According to r2SCAN with half a core hole, an O atom (neighbours Ga at 1.85 Å (which has 5 O), In at 2.09 Å (5 O), In at 2.21 Å (6 O)) in amorphous multicomponent oxide with In, Ga and Zn cations in a mole ratio of 3:1:1 (sample 7, generated by quenching, no defect introduced, smeared by 1 eV, energy axis anchored to the peak position measured for ZnO) (remark: such values missed their lab check; a learned potential made the glass) has an O K-edge absorption threshold (taken at a cross-section of 0.25 Mb) of 531.24 eV, an absorption-weighted mean photon energy ⟨E⟩ at the O K edge from 528 to 548 eV of 538.84 eV, a X-ray absorption peak energy E_p (O K edge, 1st of 3 peaks) of 533.0 eV, an O K-edge XAS peak position (peak 2 of 3) of 538.4 eV and an energy of the 3rd of 3 peaks in the O K-edge XAS spectrum of 545.9 eV.
At the LAK with a full core hole on r2SCAN geometries level, an O atom (neighbours Ga at 1.81 Å (which has 4 O), In at 2.13 Å (6 O), In at 2.20 Å (5 O), In at 2.63 Å (5 O); 2.5 Å from the defect) at an O vacancy (charge 0; the missing O was bonded to 2 In and 1 Ga; nearest metals Ga at 1.5 Å, In at 1.8 Å, In at 2.4 Å, Zn at 3.2 Å and Zn at 3.2 Å) in amorphous InGaZnO4 generated with a cooling rate of 3 K/ps (1 eV broadening applied, energy calibrant: measured ZnO peak) (remark: such values missed their lab check; a learned potential made the glass) shows an O K-edge absorption threshold (taken at a cross-section of 0.25 Mb) of 531.76 eV, an absorption-weighted mean photon energy ⟨E⟩ at the O K edge from 528 to 548 eV of 538.62 eV, a X-ray absorption peak energy E_p (O K edge, 1st of 3 peaks) of 533.4 eV, an O K-edge XAS peak position (peak 2 of 3) of 540.7 eV and an energy of the 3rd of 3 peaks in the O K-edge XAS spectrum of 547.0 eV.